First-principles data

rhombohedral lanthanum aluminium oxide in R-3c, Co diffusing interstitially, path: the lowest for long-range travel, charge 0
functional: PBEsol
remark: rough, as the host's stress is far from linear; a rival form or path lies close; depends on the cell's size; not checked against measurements
migration volume (positive if pressure raises the barrier): 5.1 Å³